We ran HSE06 on monoclinic (P21/c) ZrO2 with La on 6.25% of the cation sites, Sc on 6.25% of the cation sites and compensating vacancies on 3.12% of the O sites (stress-free, one quasi-random Zr28La2Sc2O62 cell) and found that its mean static permittivity (at fixed strain) is 19.7, its lowest principal static permittivity (at fixed strain) is 17.1, its middle principal static permittivity (at fixed strain) is 20.3 and its highest principal static permittivity (at fixed strain) is 21.7.